Cu1 Sb1 Ti1 (I4/mmm) by PBEsol+DMFT => largest screened d-shell local moment in the paramagnetic phase 0.216 μB, maximum instantaneous local moment of a d shell 1.708 μB, ratio of the quasiparticle effective mass to the band mass 1.216
Ba2 F6 Mg1 (10-10) (P-3m1), 5.0 Å thick film by r²SCAN => valence band maximum below the vacuum level 5.73 eV
Ba1 F4 H2 O2 Te1 (100) (Pmn2_1), 8.2 Å thick film by HISS => EA 1.42 eV
rock-salt BaO (Fm-3m), Ce substituting for Ba, 25% Ce by GGA-PBEsol => a-axis lattice constant 5.412 Å, ⟨d⟩ from the doped site to its 6 NNs 2.709 Å, ΔV_atom/V_atom -4.163 %
As1 Sc1 Y1 (001) (P4/nmm), 15.5 Å thick film by r²SCAN => calculated band-gap energy 0.00 eV
ordered OsSi0.25Ge0.75 (R3) by GGA-PBEsol => Poisson's ratio (Voigt–Reuss–Hill average) 0.340, polycrystalline longitudinal elastic wave velocity v_l 4.636 km/s, speed of sound (shear waves, polycrystal) 2.284 km/s, elastic-constant Debye temperature T_D 314.5 K
In4 Sc1 Y3, (110) thin film, ca. 10 Å thick, outermost indium exchanged for gallium by HSE => density of electronic states g(E) within roughly 0.2 eV on either side of the Fermi level 0.492 states/eV per atom
barium titanate (P2_1/m) by vdW-DF2 => calculated band-gap energy 3.44 eV; vs measured: BaTiO3 (tetragonal, P4mm): band gap 3.2 eV
RuCoCu4Au3 (Imm2) by PET-OMat-S (machine-learned potential) => G_Hill 40.40 GPa, VRH-averaged elastic modulus E 111.1 GPa, ω_max(Γ) of the simulation cell 230.4 cm^-1, Poisson's ratio (Voigt–Reuss–Hill average) 0.375, polycrystalline longitudinal elastic wave velocity v_l 3.942 km/s, speed of sound (shear waves, polycrystal) 1.761 km/s
Al1 Ba1 Ca1 Pt1 (R3m), substitutional Au impurity at the Pt site (Au_Pt), with 14.3% gold by r2SCAN+D3(BJ)-ATM+SOC => density of electronic states g(E) within roughly 0.4 eV on either side of the Fermi level 0.859 states/eV per atom
Rb4MoS4 (P-43m), neutral S vacancy, 36-atom cell by HSEsol => calculated widest gap in the density of states around E_F 0.916 eV, calculated gap between the highest occupied and lowest unoccupied levels 0.916 eV, total magnetic moment per cell 8 μB, maximum local spin moment 1.961 μB
TiNb2Mo (Fm-3m), (110) surface, 4.5 Å film by SG4 => density of electronic states g(E) within roughly 0.2 eV on either side of the Fermi level 1.440 states/eV per atom
tantalum diselenide (R-3m), free-standing 2D crystal, 4 layers thick by r2SCAN+D3(BJ) => energy of cleavage 0.48 J/m2
Ni3 Y2 (110) (Cmce), 6.6 Å thick film by GGA-PBEsol => WF 3.45 eV
HfTiSiGeO8 (Imm2) by DFT-LDA => calculated band-gap energy 1.61 eV
Ag1 Al1 La1 Y1 (110) (P4mm), 10.1 Å thick film by HSE => density of electronic states g(E) within roughly 0.2 eV on either side of the Fermi level 0.618 states/eV per atom
As1 Rh1 Sr1 (P6_3/mmc), neutral native Sr interstitial (Sr_i), cell size N_atoms = 24 by SCAN+rVV10 => density of electronic states g(E) within roughly 0.4 eV on either side of the Fermi level 0.614 states/eV per atom
In1 Pt2 Sr1 Zn1 (I-4m2), substitutional Hg impurity at the Zn site (Hg_Zn), on 1 of 5 sublattice sites by r²SCAN => a-axis lattice constant 4.302 Å, unit-cell edge length c 11.74 Å, ⟨d⟩ from the doped site to its 8 NNs 2.948 Å, ΔV_atom/V_atom 1.491 %
Mo1 Nb2 S8 Ta1 (Cm), neutral native Ta interstitial (Ta_i), 24-atom supercell, elemental reference states by SevenNet-0 (machine-learned potential) (remark: doubtful: it includes the strain energy of another functional's geometry) => defect formation enthalpy ΔH_f -1.50 eV
Ag12 Ga1 Zn3 (P4/mmm), neutral Ag vacancy (V_Ag) (site 3 of 5), cell size N_atoms = 32 by r²SCAN => density of electronic states g(E) within roughly 0.4 eV on either side of the Fermi level 0.269 states/eV per atom
ordered Hf1.5Zr0.5Rh (110) (P4/mmm), 4.6 Å thick film by GGA-PBEsol => calculated band-gap energy 0.00 eV
TiGeO4 (I-4m2), (100) surface, 5.6 Å film by DFT-LDA => EA 4.80 eV
Cu1 O6 Ru2 (P4_2/mnm), neutral H interstitial (H_i), cell size N_atoms = 36 by GAM => density of electronic states g(E) within roughly 0.4 eV on either side of the Fermi level 0.622 states/eV per atom
C4 Nb1 Ta2 W1 (11-20) (R3m), 7.8 Å thick film by HSE (remark: doubtful: it includes the strain energy of another functional's geometry) => surface energy γ 3.22 J/m2